compound; symmetry; system; functional; remark; result; measured
(010)-oriented TiCo surface; Pnma; 12.2 Å thick film; SOGGA; -; work function 4.4 eV; -
Yb3Pt4; R-3; -; HSE06 hybrid DFT; -; density of states within about 0.4 eV of the Fermi level 1.425 states/eV per atom; -
Sb2SSe2; R3m; ultrathin sheet, 1-layer slab; TASK; doubtful; ionization energy 5.9 eV; -
beta-molybdenum diboride; R-3m; titanium-on-molybdenum substitution, on 1 of 8 sublattice sites; r2SCAN meta-GGA; -; density of states within about 0.4 eV of the Fermi level 0.276 states/eV per atom; -
Sc6IrCo5; C2/m; -; DFT-LDA; doubtful: the smearing may have much effect on the result; largest spin moment on one atom 0.004 μB; -
Y2Sc3InN6; Pm; neutral yttrium vacancy (site 1 of 2), 24-atom supercell, elemental reference states; PET-OMat-S (machine-learned potential); -; formation energy 8.6 eV; -
2H-tungsten(IV) selenide; P63/mmc; silicon-on-selenium substitution, on 1 of 16 sublattice sites; HSE06 hybrid DFT; -; "computed widest gap near the Fermi level 0.559 eV; computed gap between filled and empty levels 0.559 eV"; undoped WSe2 (layer-type, P63/mmc): band gap = 1.2 eV
Zr2VSe6; C2/m; -; r²SCAN+D3(BJ); doubtful: two programs disagree under rVV10; "lattice constant a 16.29 Å; lattice constant c 7.650 Å"; -
(100)-oriented Ba2Y2Bi2S surface; I4/mmm; 10.3 Å thick film; rev-vdW-DF2; doubtful: it includes the strain energy of another functional's geometry; surface energy 0.7 J/m2; -
1T-SnSe2; P-3m1; -; HSE06+D3(BJ); -; "computed widest gap near the Fermi level 1.295 eV; computed gap between filled and empty levels 1.295 eV"; band gap = 1.0 eV (CdI2 type (C6), indirect)
PtSeS; P3m1; -; DFT-LDA; -; computed band gap 0.0 eV; -
V3FeN; Cmcm; -; SG4; -; volume 11 Å³/atom; -
(010)-oriented Nb2TiC3 surface; C2/m; 14.0 Å thick film; SCAN+rVV10; -; density of states within about 0.2 eV of the Fermi level 0.343 states/eV per atom; -
SrPb3V2O8; Amm2; -; r2SCAN meta-GGA; -; "density of states within about 0.4 eV of the Fermi level 0.240 states/eV per atom; spin polarisation near the Fermi level 97.52 %; largest spin moment on one atom 1.083 μB"; -
CrOCl; Pmmn; -; r²SCAN+rVV10; -; volume 16 Å³/atom; -
Nb4N5; I4/m; Hf substituting for Nb, 25% Hf; PBEsol+DMFT; -; "largest lasting moment of a d shell in the paramagnet 0.095 μB; largest instantaneous moment of a d shell 1.557 μB"; -
Nb3VTe8; R-3m; ultrathin sheet, 1-layer slab; rVV10; not the ground state; "density of states within about 0.2 eV of the Fermi level 0.501 states/eV per atom; spin polarisation near the Fermi level 5.73 %; largest spin moment on one atom 1.745 μB"; -
padmaite (PdBiSe); -; nickel-on-palladium substitution, on 1 of 8 sublattice sites; GGA-PBEsol; -; substitution energy 0.4 eV; -
Ag2SiS3; Cmc21; -; HSE06 hybrid DFT; -; formation energy -0.5 eV/atom; -
Heusler HfCu2Al; Fm-3m; neutral Al vacancy, 32-atom cell, from the pure elements; r2SCAN meta-GGA; -; formation energy 3.1 eV; -
Cr2TiNbN4; P1; sulfur-on-nitrogen substitution (site 5 of 8), on 1 of 16 sublattice sites; HSE06 hybrid DFT; doubtful: it includes the strain energy of another functional's geometry; substitution energy 3.3 eV; -
(010)-oriented CaNiAl surface; Pbcm; 7.5 Å thick film; SevenNet-l3i5 (machine-learned potential); -; surface energy 1.2 J/m2; -
TaRuCoZn; F-43m; -; DFT-LDA; -; density of states within about 0.4 eV of the Fermi level 0.305 states/eV per atom; -
Ta2WMoN4; P2/m; vanadium-on-tantalum substitution (site 2 of 2), on 1 of 8 sublattice sites; GGA-PBEsol; -; density of states within about 0.4 eV of the Fermi level 0.406 states/eV per atom; -